Compound; Symmetry; Case; Functional; Remark; Result
gaseous TiCl3(dmae)⁺; -; doublet, rearranged, cation of: trichloro(2-dimethylaminoethoxo)titanium; ωB97X-D3(BJ); -; ZPE correction 4.045 eV
clean TiN(100) surface; -; "C atom (in C4H10AlO; bonded to 3 H and Al) of the adsorbed product of the step AlMe2(OiPr) → AlMe(OiPr)* + Me*, coverage = 0.86/nm2"; RPBE ΔSCF on r²SCAN+rVV10 geometries; "its lab check passed, but had no case like this; the program warned about the relaxation's electronic state; the product may have lower forms; the hole is probably overscreened in this small cell"; C 1s binding energy (referenced to the Fermi level, calibrated to one measured line) 284.73 eV
amorphous phase of LaAlO₃; -; reaction La-O + HCl → La-Cl + H-O of one molecule with one La-O bond, at one representative 2.43 Å La–O bond, attacked La coordinated by 8 O, leaving O by 4 La at 103°, 105° and 110° to that bond; r²SCAN+rVV10; "a learned potential made the glass; other bonds change too; the molecule falls apart with no barrier; the attacked bond doesn't fully break; includes a lasting rearrangement of the glass"; ZPVE contribution to the reaction energy ΔEr (w.r.t. the gas-phase reactant and guest-free glass) 0.17 eV
α-cristobalite SiO₂(101) with a single-silanol density of 4.9 nm⁻²; -; band of the O-H stretch of OH bonded to Si (one mode per cell) at the reacting site after the step Zr-O-H* + HfCl4 → Zr-O-HfCl3* + HCl (earlier: ZrCl4 binds at O-H and loses Cl as HCl, then H2O replaces the grafted group's Cl with OH, releasing HCl (three times)), 1.6 nm² per periodic cell; r²SCAN+rVV10; the product may have lower forms; "mean bond distance of the stretching bonds 0.962 Å; Cartesian force constant of the bonded pair projected onto the bond axis 49.9 eV/Å²"
SiC; P63mc; Mg on Si's site at the C core of the basal 90° Shockley partial, 4H polytype, Burgers vector 1/3⟨1-100⟩, line along ⟨11-20⟩, glide plane (0001), core structure: glide set, with the single-period reconstruction, one defect per 12.3 Å of line; DFT (r2SCAN); this method missed its lab check in Si; "dislocation binding energy for a Fermi level 0.51 eV above the valence band maximum, positive if attractive 1.87 eV; dislocation binding energy for a Fermi level 2.07 eV above the valence band maximum, positive if attractive 0.99 eV"
perovskite SrTiO3 with 1 Ca for Sr and 1 Hf for Ti in 8 formula units; -; one quasi-random cell, stress-free, space group P1, pseudocubic axes a ≤ b ≤ c; DFT-LDA; not checked against measurements; "lattice parameter a 3.866 Å; lattice parameter b 3.871 Å; c 3.875 Å; V/f.u. 57.98 Å3"
interstitial hydrogen near the SiO₂-on-Si₀.₅Ge₀.₅(001) interface, Si₀.₅Ge₀.₅ strained to Si; -; 0.6 Å into the amorphous SiO2 from interface 1, bonded to 2 Si at charge +1, bonded to 1 Si at charge -1, Fermi level at the VBM of Si0.5Ge0.5, against H2 molecules; HISS; "one site in one model; its rebonding leaves an atom further out short of a bond; not checked against measurements"; "formation energy (q = 0) 1.40 eV; formation energy (q = -1) 1.76 eV"
unpassivated clean AlN(101̄0) surface; -; "reaction C3H8(g) → CH(CH3)2* + H* (dissociative adsorption; CH(CH3)2 goes to the Al atom and H to the N atom) at two bonded surface atoms (bare Al and bare N), in-plane supercell area 1.23 nm²"; ωB97M-V//r²SCAN+rVV10; r2SCAN+rVV10 missed its lab check on barriers; "forward reaction barrier from the adsorbed state 1.02 eV; apparent barrier referenced to separated reactants 0.38 eV; ΔE‡_rev 2.05 eV; overall activation energy, largest rise from any state to a later one 1.02 eV"
amorphous oxide of Ga and Zn in the atomic ratio 2:1; -; "O atom (neighbours Ga at 1.88 Å (which has 4 O), Ga at 1.88 Å (4 O), Ga at 2.03 Å (5 O); 3.34 Å from the defect) at an O vacancy (charge 0; the missing O was bonded to 2 Ga and 2 Zn; nearest metals Zn at 2.1 Å, Ga at 2.2 Å, Ga at 2.2 Å, Zn at 2.3 Å and Ga at 3.5 Å)"; LAK with a full core hole on r²SCAN geometries; "such values missed their lab check; a learned potential made the glass"; "O K-edge absorption onset shift relative to the same atom without the defect -0.62 eV; O K-edge XAS spectral centroid relative to that of the same atom in the absence of the defect 0.38 eV"
clean Ir(111) surface; -; "gain peak (mostly the rock of CH3 bonded to N; the higher in wavenumber of 2 such) in the infrared difference spectrum (after less before, reacting groups only, field normal to the surface, 20 cm-1 line width) of the step Ti(NMe2)4 → Ti(NMe2)3* + NMe2*, 1.0 nm² per periodic cell"; r²SCAN+rVV10; "such values missed their lab check in r2SCAN+rVV10; the product may have lower forms"; harmonic wavenumber 1266 cm⁻¹
a shorted capacitor of wurtzite Al0.67Sc0.33N (0001) between W(110) electrodes; -; 8 cation planes thick, ordered alloy with zigzag chains of the rarer cation, bcc W strained to fit the film, abrupt single-domain model, polarized from bottom to top, with one N moved from the film's outermost layer into the electrode at the top interface, one per 83 Å², neutral cell; RPBE on r²SCAN+rVV10 geometries; not checked against measurements; film-to-electrode N transfer energy ΔE 2.27 eV
prereaction complex for the ligand exchange InHF₂(g) + BH₃(g) → InH₂F(g) + BH₂F(g); -; in the singlet electronic state; ωB97X-D3(BJ); -; "entropy change from the isolated reactants at 298 K and 1 bar -138.4 J/(mol K); bond length d_In–B of the additional bond between the two reacting species 2.31 Å; In–B Mayer BO (additional inter-reactant bond) 0.40; bond length d_H–B of the additional bond between the two reacting species 1.30 Å; H–B Mayer BO (additional inter-reactant bond) 0.59; net Hirshfeld charge on the first reactant moiety 0.17 e"
O vacancy near the interface of SiO2 on Si3N4 (model 2); -; site in the amorphous SiO₂ film, 1.3 Å off interface 1, CN = 2 (Si); hybrid DFT (HSE06); one site in one model; "total spin moment in charge state 0 0.00 μB; minimum silicon–silicon separation across the vacancy in the 0 charge state 2.58 Å"
Ge–Si bond scission in GeH(OH)₂-SiH₃, a molecular model of SiGe, via acidic hydrolysis with H₃O⁺ in water; -; microsolvated by 3 additional H2O, c(etchant) = 1 mol/L, dissociative path; ωB97M-V/SMD//B3LYP-D4; "this method missed its lab check; the change with temperature is unreliable; probably too high, as the hydronium must stay beside the bond; ωB97M-V's barriers for Ge and SiGe are far above those from measured etch rates"; "overall free-energy barrier ΔG‡ (80 °C, largest climb from the reactants or any earlier minimum) 221.9 kJ mol⁻¹; log₁₀(k_TST/s⁻¹) per bond (80 °C, [etchant] = 1 M) -20.0; overall free-energy barrier ΔG‡ (160 °C, largest climb from the reactants or any earlier minimum) 237.4 kJ mol⁻¹; log₁₀(k_TST/s⁻¹) per bond (160 °C, [etchant] = 1 M) -15.7"
zinc-blende InP; F-43m; Pd on In's site, net spin 2 μB at charge +1 and 3 μB at charge 0; HISS; "the same atoms are lower as another defect; the spin is unsure; from an extrapolated curve; such values missed their lab check"; "Franck–Condon shift dFC in charge state +1, from the geometry of charge state 0 0.13 eV; Huang–Rhys factor in charge state +1, starting from the geometry of charge state 0 7.5"
wurtzite GaN with Zn on 8.33% of the cation sites and Hf on 8.33% of the cation sites; -; (0001) film at +2% biaxial strain, one quasi-random Ga40Zn4Hf4N48 cell; r²SCAN+rVV10; -; "effective coordination number of N 4.0; mean bond length around N 1.980 Å"
fluorinated monoclinic HfO₂(1̄11) with 18.3 × 10¹⁴ F atoms/cm²; -; one impact of a neutral 25 eV Ar atom, incident at 30° from the normal, on a line that passes 1.02 Å from F 1.2 Å above the top and 1.97 Å from F 1.0 Å above the top, slab at 0 K; r²SCAN molecular dynamics; "the total energy wasn't well conserved; one trajectory, not a mean"; "final Ek(remaining atoms) at t = 465 fs 4.95 eV; ΔE_pot at end of run (465 fs) 6.46 eV; total energy absorbed by the damping that represents the bulk at the final time of 465 fs 11.12 eV"
a-InGaZnO (In:Ga:Zn = 3:1:1); -; "O atom (bonded to 3 In and 1 Zn; 2.70 Å from the defect) at interstitial H (charge +1; as a hydroxyl; nearest metals In at 2.6 Å, Ga at 2.7 Å, In at 2.7 Å, In at 2.8 Å and In at 2.8 Å)"; HSE06 on r²SCAN geometries; "such values missed their lab check; a learned potential made the glass"; ¹⁷O quadrupole coupling constant (C_Q) -2.98 MHz
amorphous oxide of In and Ga in the atomic ratio 1:5; -; "O atom (bonded to 3 Ga; 3.23 Å from the defect) at an O vacancy holding one H (charge +1; as H on metal; the missing O was bonded to 1 In and 2 Ga; nearest metals Ga at 1.9 Å, Ga at 2.1 Å, In at 2.2 Å, Ga at 3.6 Å and Ga at 3.6 Å)"; HSE06 on r²SCAN geometries; "such values missed their lab check; a learned potential made the glass"; ¹⁷O quadrupole coupling constant (C_Q) 5.44 MHz
reaction N2* → 2 N* on Mo/Si-terminated tetragonal MoSi2(110); -; -; rev-vdW-DF2; this method missed its lab check; "activation barrier relative to the adsorbed reactant 1.14 eV; transition-state energy referenced to the vapour-phase reactant 0.14 eV"
(0001)-oriented α-Al₂O₃ with a hydroxylated surface, 15.3 bridge-bonded OH per nm²; -; reaction O-H* + CoCp(CO)2 → O-Co(CO)2* + CpH (first ligand exchange), in-plane supercell area 1.37 nm²; r²SCAN+rVV10; "not checked against measurements; includes a rearrangement after desorption; other bonds change too"; energy cost of desorbing the gaseous product from the surface -0.93 eV
initially bare WO₃(001) (monoclinic phase) + 1.8 HBr/nm² adsorbed; -; 1.08 nm² slab cell; r²SCAN+rVV10; from a provisional projection; "ICOHP(Br-W), mean for added Br bonded to 1 W -4.26 eV; ICOBI bond index of the Br–W bonds, averaged over added Br with W coordination number 1 0.82"
water attack on cluster-modeled AlN (AlF₂(H₂O)-NHAl(OH)₂(H₂O)) with Al-N bond rupture in aqueous solution; -; +3 explicit H2O, pure H2O, hydrolysis; r²SCAN-D4/SMD//B3LYP-D4; "this method missed its lab check; the metal has fewer neighbors than in many solids, so may react far more easily than its film; the metal may hold too few waters; ωB97M-V's barriers on metals are below measured ones; forms with a further bridge, which can be much lower, were left out"; "overall free-energy barrier ΔG‡ (25 °C, largest climb from the reactants or any earlier minimum) 56.9 kJ mol⁻¹; log10 of the Eyring rate constant per bond (s⁻¹) in pure water at 25 °C 2.8"
cleavage of SiHCl₃* into SiCl₃* + H* on a Mo₃Si(110) slab terminated by Si and pre-covered by 3.7 N(CH₃)₂ per nm²; -; slab cell with a surface area of 1.35 nm²; RPBE//rev-vdW-DF2; "the layer rearranges into a higher form than its reference, and a lower one may exist; the search may have missed a lower arrangement of the layer; any barrier to entering the layer is left out"; transition-state energy referenced to the vapour-phase reactant 1.51 eV